| crystal | case | method | remark | result |
|---|---|---|---|---|
| amorphous InGaZnO4 with 6.9 OH per nm² | surface Ga atom (bonded to 4 O, and to O of the adsorbate; 2.4 Å below the adsorbate-free surface's top heavy atom) beside reacted hexafluoroacetylacetone (enol) (split into C5HF6O2 (on Ga) and H (on O)), coverage 0.86 per nm² | PBEsol ΔSCF on r²SCAN+rVV10 geometries | its lab check passed, but had no case like this; one small patch, and a learned potential made the glass; the surface is metastable, as it has a lower form; other products may be lower | core-level Ga 2p3/2 binding-energy shift (relative to the substrate's own line) 0.62 eV |
| amorphous Al2O3 with 7.2 OH per nm² | Ga atom (bonded to 3 C, and to O of the surface) of intact adsorbed GaEt3, coverage 0.90 per nm² | r²SCAN ΔSCF on r²SCAN+rVV10 geometries | not checked against measurements; one small patch, and a learned potential made the glass; the surface is metastable, as it has a lower form | core-level Ga 2p3/2 binding-energy shift (relative to Ga bonded to 3 C in gaseous GaEt3) -1.77 eV; initial-state part of the Ga 2p3/2 shift (relative to Ga bonded to 3 C in gaseous GaEt3) -0.95 eV; final-state (screening) part of the Ga 2p3/2 shift (relative to Ga bonded to 3 C in gaseous GaEt3) -0.82 eV |
| beta-Ga2O3 (010) (clean surface) | surface Ga atom (bonded to 5 O; 1.7 Å below the adsorbate-free surface's top heavy atom) beside the adsorbed product of the step HfCl4 → HfCl3* + Cl*, surface coverage 0.73 nm⁻² | PBEsol ΔSCF on r²SCAN+rVV10 geometries | its lab check passed, but had no case like this; the surface is metastable, as it has a lower form; the product may have lower forms | core-level Ga 2p3/2 binding-energy shift (relative to the substrate's own line) 0.75 eV |
| α-cristobalite SiO2(101) surface with 4.9 single silanol groups per nm² | Ga atom (bonded to 3 C, and to O of the surface) of intact adsorbed GaMe3, surface coverage 0.61 nm⁻² | r²SCAN ΔSCF on r²SCAN+rVV10 geometries | not checked against measurements | core-level Ga 2p3/2 binding-energy shift (relative to Ga bonded to 3 C in gaseous GaMe3) -1.20 eV; initial-state part of the Ga 2p3/2 shift (relative to Ga bonded to 3 C in gaseous GaMe3) -0.45 eV; final-state (screening) part of the Ga 2p3/2 shift (relative to Ga bonded to 3 C in gaseous GaMe3) -0.75 eV |